DFT results

| Crystal | Symmetry | Case | Method | Remark | Result |
|---|---|---|---|---|---|
| ordered Mg0.5Zn0.5S0.25Te0.75 | No. 6 | neutral Mg vacancy (next to 4 Te), pure-element reservoirs, 32-atom supercell | HSE06 | doubtful: it includes the strain energy of another functional's geometry | defect formation energy 4.01 eV |
| LaPtI | P-3m1 | sheet, 1 layer | LDA+SOC | - | electron affinity 4.16 eV |
| HfZrVS6 | No. 8 | nanosheet, 2 ML | HSEsol | doubtful | ionization energy 6.66 eV |
| Hf2Pt2GaBi | No. 122 | - | r2SCAN | - | mean electron mass 0.70 m_e |